| formula | method | remark | ideal work of separation (W_sep) [J m⁻²] |
|---|---|---|---|
| BaPd(010)/GaP(110) | r2SCAN+rVV10 | this method failed a lab check: work of separation | 0.982 |
| P63/mmc C(0001) on P63mc AlN(10-10) | r2SCAN+rVV10 | this method failed a lab check: work of separation | 0.408 |